Ta [Im-3m], randomly placed Mg atoms on Ta sites, 6.0 per 100 lattice sites, atoms at rest, averaged over directions; LDA + Kubo-Greenwood on PBEsol geometries; residual (zero-temperature) resistivity: 29.5 uOhm cm; residual resistivity per unit defect concentration: 4.9 μΩ cm per % of sites